| Formula | Symmetry | Functional | Remark | Magnetic moment [μ_B/atom] |
|---|---|---|---|---|
| W3SeS5 | Cc | r2SCAN+rVV10 | - | 0.00 |
| orthorhombic AlTi4B5 | Cmcm | DFT-LDA | - | 0.00 |
| CaIr2GaAl | P4/nmm | r2SCAN+rVV10 | - | 0.00 |
| tetragonal AlInMgS4 | P4122 | r2SCAN+rVV10 | - | 0.00 |
| triclinic Lu4Te5 | P-1 | r2SCAN meta-GGA | - | 0.00 |
| trigonal Pt5Si4 | P-3m1 | r2SCAN meta-GGA | - | 0.00 |
| hexagonal Al8PaTh3 | P6/mmm | r2SCAN meta-GGA | the magnetic order is undecided | 0.09 |
| tetragonal BeMgCu4Si2Te8 | P-4 | r2SCAN+rVV10 | - | 0.00 |